Computed values

compound, space group, case, method, remark, result
Ag8Sn3, C2/m, "(100) surface plane, slab thickness = 13.6 Å", r2SCAN+SOC, -, work function 4.23 eV
ordered Sn0.2Ge0.8Se0.5S0.1Te0.4, Amm2, -, PET-MAD-S 1.6 (machine-learned potential), doubtful: the cell and its end members may not have kept one structure, energy of mixing from SnGe4Se3Te2 and SnGe4S3Te2 in the I4mm structure -3.715 meV/atom
MgAg2Cu, I-4m2, "(100) surface, 3.9 Å film", EAM (force field), -, surface energy 0.83 J/m²
Pd3Ag5, Cmmm, "neutral Pd-on-Ag antisite (site 3 of 3), 32-atom cell", EV93, -, density of states within about 0.4 eV of the Fermi level 0.442 states/eV per atom
TiCu9In2, C2/m, "neutral Ti-on-In antisite, 36-atom cell", r²SCAN, -, density of states within about 0.4 eV of the Fermi level 0.554 states/eV per atom
ORbTl, C2/m, "(110) surface plane, slab thickness = 10.6 Å", HSE06, -, mean distance to the nearest neighbour 2.410 Å; distance between the film's outermost nuclei 10.10 Å; shortest distance between two atoms 2.175 Å
CN7V2W6, P3m1, -, SCAN+rVV10, doubtful: it includes the strain energy of another functional's geometry, formation energy -0.51 eV per atom
FeGaGe, Fddd, "Sn dopant on a Ge site, 25% Sn substitution", LDA, -, density of states within about 0.4 eV of the Fermi level 0.586 states/eV per atom; spin polarisation near the Fermi level -26.17 %; net spin moment of the cell 4.449 μB; largest spin moment on one atom 1.240 μB
Ni2PtSi3, R3m, -, SevenNet-l3i5 (machine-learned potential), without LO-TO splitting, highest zone-center phonon 380 cm⁻¹
RuRhNiAl3, P4mm, "Cd substituting for Al (next to 6 Al, 4 Ni and 4 Ru), 1 in 12", r²SCAN, -, density of states within about 0.4 eV of the Fermi level 0.335 states/eV per atom
CuO7Rb4Si2, P-1, "neutral Rb self-interstitial, periodic cell with 28 atoms", HSE06, doubtful, calculated widest gap near the Fermi level 2.556 eV
Ag3MnSe4, I-42m, -, PBEsol+DMFT, -, calculated band gap 0.00 eV
Al6CoCu2Ir, P3m1, "Pt dopant on an Ir site, substituted fraction x = 1/4", HSE06, -, substitution energy -0.32 eV
CuMgPd2, P4/mmm, "Pt dopant on a Pd site, substituted fraction x = 1/16", GGA-PBEsol, -, substitution energy -0.10 eV
ordered InP0.375As0.625, R3m, "neutral missing As atom (site 5 of 5), periodic cell with 48 atoms", r2SCAN0, -, largest spin moment on one atom 0.107 μB
Br5Pb2Rb, I4/mcm, "neutral interstitial F, 32-atom cell, chemical potentials of the pure elements", PET-MAD-S 1.6+D3(BJ) (machine-learned potential), -, formation energy -1.75 eV
Cd3Gd, P63/mmc, -, PBEsol+SOC, -, "density of states within about 0.2 eV of the Fermi level 0.776 states/eV per atom; largest spin moment on one atom 6.800 μB; largest orbital moment on one atom, in size 0.095 μB"
orthorhombic Cu2GeSe3, Imm2, "Co substituting for Cu, 10% Co", r²SCAN, -, lattice constant a 4.027 Å; lattice constant b 11.72 Å; lattice constant c 5.504 Å; mean distance from the doped site to its 4 nearest neighbours 2.387 Å; change in volume per atom 0.364 %
Cl6CsLiSn, P312, -, r²SCAN, -, formation energy -1.64 eV per atom
Ga4Al3N7, Cm, "Mn substituting for Al (site 2 of 3), 16.7% Mn", PBEsol+DMFT, -, largest lasting moment of a d shell in the paramagnet 3.816 μB; largest instantaneous moment of a d shell 3.926 μB
FeGaHfIr, F-43m, -, GGA-PBEsol, -, volume 14.3 Å³ per atom
Al2CaTe4, P4/nbm, "(100) surface plane, slab thickness = 8.0 Å", r2SCAN+D4, -, electron affinity 3.59 eV
ordered CdSe0.5Te0.5, P4/nmm, "(100) surface plane, slab thickness = 4.2 Å", r2SCAN+D4, -, ionization energy 4.96 eV
Ir3Rh2, I4/mmm, "Mn dopant on a Rh site, substituted fraction x = 1/10", GGA-PBEsol, -, density of states within about 0.4 eV of the Fermi level 1.088 states/eV per atom; spin polarisation near the Fermi level 2.29 %; net spin moment of the cell 1.661 μB; largest spin moment on one atom 2.382 μB